{"formula": "cubic boron nitride", "sg": "No. 216", "case": "nitrogen-site silicon", "xc": "r2SCAN", "remark": "the spin is unsure", "N_unpaired (q = +1)": 2, "N_unpaired (q = 0)": 1, "N_unpaired (q = -1)": 0.0}
{"formula": "chlorine–copper neutral-atom pair in isolation", "case": "lowest electronic state found, relative to the separated-atom limit", "xc": "scalar-relativistic Hartree-Fock", "remark": "not checked against measurements", "V(r = 1.1 Å) [eV]": 39.91, "V(r = 1.2 Å) [eV]": 25.34, "V(r = 1.3 Å) [eV]": 15.56, "V(r = 1.4 Å) [eV]": 8.996, "V(r = 1.5 Å) [eV]": 4.629, "V(r = 1.6 Å) [eV]": 1.773}
{"formula": "amorphous In-Ga-O with In:Ga = 1:1", "case": "O atom (bonded to 1 In and 2 Ga; 3.66 Å from the defect) at interstitial H (charge -1; as a hydroxyl; nearest metals Ga at 2.4 Å, Ga at 2.5 Å, In at 2.7 Å, In at 2.7 Å and Ga at 2.7 Å)", "xc": "r2SCAN", "remark": "not checked against measurements; a learned potential made the glass; metals trap two of the electrons, and in HSE06 such forms are almost never as stable as charge +1; includes a lasting rearrangement of the glass; without the cell's charged background, about 0.2 eV higher per unit of positive charge; with the core hole its sign may differ", "initial-state O 1s core-level shift (CLS) from the mean O binding energy in the defect-free film [eV]": -0.09, "initial-state O 1s core-level binding energy shift relative to the same atom in the defect-free structure [eV]": -0.37}
{"formula": "electron-induced loss of a singly charged chlorine cation from gas-phase WCl4(NH2) leaving neutral WCl3(NH2) and 2 free electrons", "xc": "B2GP-PLYP-D3(BJ)//ωB97X-D3(BJ)", "remark": "not checked against measurements", "thermodynamic threshold (T = 0 K) [eV]": 16.36}
{"formula": "lone Ir adatom on stepped Ru(0001) at the B step (triangular microfacet)", "xc": "PBEsol", "nearest-neighbour distance to Ru at the foot of the step [angstrom]": 2.49, "Bader partial charge at the base of the step [e]": -0.37, "absolute value of the Hirshfeld magnetic moment at the step's foot [Bohr magnetons]": 0.00}
{"formula": "cubic carbon", "sg": "No. 227", "case": "glide on (111) with slip vector 1/6[11-2], glide set, ε⊥ = −3% (tension positive), work against the corresponding fixed normal stress included", "xc": "LDA on r²SCAN geometries", "remark": "not checked against measurements", "unstable SFE with out-of-plane relaxation only [mJ/m²]": 6188, "generalised stacking fault energy at complete slip, with relaxation restricted to the normal direction [mJ/m²]": 521}
{"formula": "amorphous indium gallium zinc oxide with an atomic ratio of In:Ga:Zn = 3:2:1", "case": "O atom (bonded to 2 In and 1 Ga at 1.85 to 2.18 Å), quenched, defect-free, sample ID 2", "xc": "r²SCAN with semicore states", "remark": "such values missed their lab check; a learned potential made the glass", "¹⁷O quadrupolar coupling constant C_Q [MHz]": 5.45}
{"formula": "O-vacancy defect near the interface of an amorphous Al2O3 film on amorphous InGaZn4O7", "case": "1.4 Å into the amorphous InGaZn4O7 from interface 2, total charge +1, reaction: H in the O vacancy → the vacancy + H on a nearby anion", "xc": "HISS + transition-state theory with a kT/h prefactor", "remark": "one path at one site in one model; not checked against measurements", "log10 of the ZPE-corrected forward rate constant in s⁻¹ at 125 °C": -11.8, "log10 of the ZPE-corrected forward rate constant in s⁻¹ at 400 °C": -1.5}
{"formula": "amorphous In-Ga-Zn oxide (In:Ga:Zn = 2:2:1)", "case": "In atom (bonded to 5 O; 3.87 Å from the defect) at interstitial H (charge -1; as H on metal; nearest metals In at 1.9 Å, In at 1.9 Å, Zn at 3.0 Å, Ga at 3.3 Å and In at 3.4 Å)", "xc": "r2SCAN", "remark": "not checked against measurements; a learned potential made the glass; usually not the lowest form at this charge; without the cell's charged background, about 0.2 eV higher per unit of positive charge; with the core hole its sign may differ", "initial-state In 1s core-level shift (CLS) from the mean In binding energy in the defect-free film [eV]": -0.58, "initial-state In 1s core-level binding energy shift relative to the same atom in the defect-free structure [eV]": -0.04}
{"formula": "polar orthorhombic (Pca21) Hf0.5Zr0.5O2 with Te on 3.12% of the cation sites", "case": "stress-free, one quasi-random Zr16Hf15TeO64 cell, lowest unconstrained path found for polarization reversal in 32 formula units", "xc": "HSE06 on r²SCAN+rVV10 geometries", "computed band gap (at the transition state) [eV]": 4.47}
{"formula": "a free-standing (011) film of 8 cation layers cut from polar orthorhombic (Pca21) HfO2", "case": "polar axis c, 1×2 cell, with 1 × (F⁻ added on the positive face and O replaced by F on the negative face) per 74 Å² cell", "xc": "one-shot HSE06 on r²SCAN+rVV10 orbitals and geometries", "remark": "not checked against measurements; the k-mesh can miss a band edge", "electron affinity (EA) based on the bulk conduction band edge, on the face with positive polarisation charge [eV]": 1.77, "χ (bulk CBM, P⁻ surface) [eV]": 2.15}
{"formula": "aluminum arsenide", "case": "aluminum vacancy defect, ground-state structure at each charge state q", "xc": "HSE06", "remark": "the same atoms are lower as another defect; the spin is unsure; not checked against measurements", "defect relaxation volume in charge state +1 at EF = E_VBM [Å³]": 5.6, "relaxation volume (charge state +1, electron reservoir at the CBM) [Å³]": 2.2, "(dE_f/dε_∥)_min over orientations, (001) biaxial strain, tension positive, q = +1, EF = E_VBM [meV/%]": -51, "upper bound over defect orientations of the formation energy change per unit tensile biaxial strain in the (001) plane, charge +1, Fermi level at VBM [meV/%]": -16, "dE_f/dε for uniaxial stress ∥ [110] (ε > 0 in tension, q = +1, EF = E_VBM, min. over orientations) [meV/%]": -25, "max ∂E_form/∂ε for [110] uniaxial stress, tension positive, maximum taken over orientations, charge state q = +1, εF = VBM [meV/%]": -8}
{"formula": "gas-phase ion-pair formation e⁻ + SeH(vinyl) → SeH⁻ + C2H3⁺ + e⁻", "xc": "B2GP-PLYP-D3(BJ)//ωB97X-D3(BJ)", "remark": "not checked against measurements", "thermodynamic threshold (T = 0 K) [eV]": 9.58}
{"formula": "dimerized Ge(100)-(2×1) with one terminal Ge-H bond per dimer atom", "case": "etch step (*Ge)2(*GeH)GeF + HF(g) + H2O(g) → (*Ge)2GeF2 + *GeH2 + H2O(g) (HF breaking the Ge-Ge dimer bond, with H2O as the proton's relay), cell area 1.28 nm²", "xc": "r²SCAN+rVV10", "ZPE correction to the activation energy from the adsorbed state [eV]": -0.07, "zero-point vibrational energy (ZPVE) contribution to the transition state energy relative to isolated reactants [eV]": 0.10, "zero-point energy correction to the co-adsorption energy of the two reactant molecules [eV]": 0.17, "ΔZPE of reaction (isolated reactants to isolated products) [eV]": 0.01}
{"formula": "nitrogen–tantalum neutral-atom pair in isolation", "case": "lowest electronic state found, relative to the separated-atom limit", "xc": "scalar-relativistic r²SCAN", "remark": "not checked against measurements; lacks spin-orbit coupling, which matters here", "V(r = 1.4 Å) [eV]": -3.101, "V(r = 1.5 Å) [eV]": -5.416}
{"formula": "scandium–tin neutral-atom pair in isolation", "case": "lowest electronic state found, relative to the separated-atom limit", "xc": "scalar-relativistic ωB97M-V", "remark": "not checked against measurements", "V(r = 1.2 Å) [eV]": 74.50, "V(r = 1.3 Å) [eV]": 50.39, "V(r = 1.4 Å) [eV]": 34.09, "V(r = 1.5 Å) [eV]": 22.76, "V(r = 1.6 Å) [eV]": 15.08, "V(r = 1.8 Å) [eV]": 6.352}
{"formula": "adsorbed Si atom on C40 NbSi2(10-11) with Si termination", "case": "ideal, unreconstructed surface", "xc": "RPBE", "remark": "the same calculation in r2SCAN missed its lab check on pure metals' adatoms; its lowest form is Si vacancy plus 2 × Si adatom; a lower path may exist; may depend on the cell's size; may not be converged with the cell's size; uses lower magnetic states in which it wasn't relaxed; another, rearranged cut of this plane is lower; this ideal face wouldn't be stable in equilibrium", "migration barrier parallel to [010] [eV]": 0.69, "energy barrier for migration parallel to [010] from the lowest metastable minimum on the path [eV]": 0.41, "migration energy barrier transverse to [010] [eV]": 0.90, "transition-state energy above the lowest-lying metastable state on the migration path across [010] [eV]": 0.58, "saddle-point energy for hopping across [010], referenced to the unreconstructed defect [eV]": 0.61}
{"formula": "cubic trinickel silicide", "sg": "No. 221", "case": "glide on (001) with slip vector 1/2[110], interplanar spacing 1.73 Å at the slip plane", "xc": "r2SCAN", "remark": "not checked against measurements", "maximum restoring stress, relaxation along the plane normal only [GPa]": 18.88}
{"formula": "rutile TiO2 with 1 Y for Ti and 1 Ta for Ti in 16 formula units", "case": "lowest arrangement found, stress-free, space group Cm, the ideal rutile cell's axes a ≤ b", "xc": "r²SCAN+rVV10", "remark": "not checked against measurements; the rutile cell can't hold a distortion that may lower it; functionals disagree on how polar it is; undoped rutile TiO2 comes out much too soft; includes local shifts around the defects", "mean Ti polar displacement along the a axis [angstrom]": 0.001, "mean polar displacement Δ_Ti along b [angstrom]": 0.001, "c component of the average Ti polar displacement [angstrom]": 0.046}
{"formula": "CH2C(C)CH* → CH2CC* + CH* on Si-terminated tetragonal MoSi2(112)", "xc": "optB88-vdW//rev-vdW-DF2", "remark": "the same calculation in rev-vdW-DF2 missed its lab check; the surface itself rearranges", "forward activation barrier from the adsorbed reactant [eV]": 2.08}
{"formula": "gas-phase dissociation VCl3(SMe) → VCl3 + SMe", "xc": "r²SCAN-D4//ωB97X-D3(BJ)", "remark": "not checked against measurements", "BDE(0 K) [eV]": 2.62}
{"formula": "gaseous GeMe3(NMe2)", "case": "name: (dimethylamino)trimethylgermane", "xc": "binary-encounter-Bethe (BEB) theory on Hartree-Fock orbitals with an ωB97M-V threshold", "remark": "not checked against measurements", "Maxwellian electron-impact ionization rate coefficient at Te = 2 eV [m³/s]": 6.1e-16, "Maxwellian electron-impact ionization rate coefficient at Te = 3 eV [m³/s]": 4.2e-15, "Maxwellian electron-impact ionization rate coefficient at Te = 5 eV [m³/s]": 2.6e-14, "Maxwellian electron-impact ionization rate coefficient at Te = 10 eV [m³/s]": 1.4e-13}
{"formula": "BH3* + F* → BH2* + HF* on Ir(111)", "xc": "rev-vdW-DF2", "breaking B-H bond distance at the TS [angstrom]": 2.53, "d(H–F) at the transition state for the incipient bond [angstrom]": 1.33, "TS imaginary mode frequency with a frozen slab (absolute value) [cm⁻¹]": 908, "Bader charge on the adsorbate in the transition state (net) [e]": -0.13, "E_ZPE(TS) − E_ZPE(IS) [eV]": -0.11}
{"formula": "rhombohedral indium gallium zinc oxide", "sg": "No. 160", "case": "oxygen-site phosphorus, 1 × 10²⁰ cm⁻³ defects of charge -1 on oxygen sites surrounded by 3 Ga and 1 Zn, ordered structural model, phonon scattering by carriers ignored, mean over crystal directions", "xc": "PBEsol (partly with r²SCAN force constants) + T-matrix and Boltzmann transport", "remark": "the same calculation in r2SCAN missed its lab check on dopants that give free carriers; the defect's scattering is probably a little low; the real, disordered material conducts heat much less well", "lattice thermal conductivity κL at 300 K including only the force-constant perturbation of the defect [W m⁻¹ K⁻¹]": 16.0}
{"formula": "freestanding ZrO2 membrane with (110) faces and 8 cation layers, derived from the tetragonal P42/nmc polymorph", "case": "bare slab, Miller indices for a 3.6 × 3.6 × 5.2 Å cell", "xc": "r²SCAN+rVV10", "remark": "the same calculation in HSE06 missed its lab check; it may have no barrier to the lower form; only metastable; the k-mesh can miss a band edge", "bulk-referenced ionization potential (average of the two surfaces) [eV]": 8.13}
{"formula": "the transition state of the gas-phase ligand exchange AlH(CH3)2 + BCl3 → AlH(CH3)Cl + BCl2CH3", "case": "singlet path", "xc": "ωB97X-D3(BJ)", "r(B–C) for the bond being formed [angstrom]": 2.47, "BO_Mayer(B–C) of the forming bond": 0.23}
{"formula": "reaction TiNCl* + H* → TiN* + HCl* on N/Ti-terminated TiN(100)", "xc": "harmonic transition-state theory on r²SCAN+rVV10//rev-vdW-DF2", "remark": "the same calculation in rev-vdW-DF2 missed its lab check on barriers; freeing the products takes more than this barrier; a lower minimum lies just before the saddle; only an estimate, as no saddle converged; a reactant or product has no intact minimum", "log10 of the forward reaction rate per site in s⁻¹ at unit coverages and 200 °C": -13.1, "log10 of the forward reaction rate per site in s⁻¹ at unit coverages and 300 °C": -8.3, "log10 of the forward reaction rate per site in s⁻¹ at unit coverages and 400 °C": -4.9}
{"formula": "free-standing Hf0.5Zr0.5O2 slab (parent phase: polar orthorhombic Pca21, orientation: (101), cation layers: 8)", "case": "[001] polar axis, alternating Hf/Zr cation planes, F⁻ adsorption on the positive face and F-for-O substitution on the negative face, 1 of each per 74 Å² (1×2) cell", "xc": "PBEsol on r²SCAN+rVV10 geometries", "remark": "not checked against measurements", "parent bulk phase energy with the monoclinic (P21/c) bulk set to zero [meV per cation]": 55.2, "ΔE_vac (P+ surface minus P− surface) [eV]": -0.52}
{"formula": "wurtzite Al0.75Sc0.25N with silicon substituted on 6.25% of cation sites and a compensating cation-vacancy concentration of 2.08% of cation sites", "case": "relaxed lattice parameters and positions (zero stress), one Al32Sc12Si3N48 SQS, no configurational averaging", "xc": "r²SCAN+rVV10", "√(C33^D/ρ) [km/s]": 9.26}
{"formula": "(0001)-oriented β-Si3N4 whose surface, originally holding 6.0 F and 6.0 NH per nm², has lost 2.0 N/nm² and gained 3 F for every N lost", "case": "1.50 nm² supercell", "xc": "r²SCAN+rVV10", "remark": "a rebuilt layer, which a real surface needn't reach", "mean q_Bader(Si) before modification, lifted surface Si bonded to 2 added F atoms [e]": 3.27, "⟨q_Bader⟩ after modification, lifted surface Si bonded to 2 added F [e]": 3.34, "d_avg of uncleaved silicon–nitrogen back bonds before the surface is modified (surface Si subsequently raised and coordinated by 2 added F) [angstrom]": 1.715, "⟨d(Si–N)⟩ after modification (unbroken back bonds, lifted surface Si bound to 2 added F) [angstrom]": 1.703}
{"formula": "phosphorus–xenon neutral-atom pair in isolation", "case": "unrestricted formalism, lowest electronic state obtained", "xc": "scalar-relativistic Hartree-Fock", "remark": "unlike r2SCAN's", "Nα − Nβ at R = 0.25 Å": 3, "Nα − Nβ at R = 0.45 Å": 3, "Nα − Nβ at R = 1 Å": 3}
{"formula": "magnesia", "case": "platinum at an interstitial site", "xc": "HSE06", "remark": "the guest may have taken a host atom's site", "shortest Pt–O bond length, q = +4 [angstrom]": 1.98}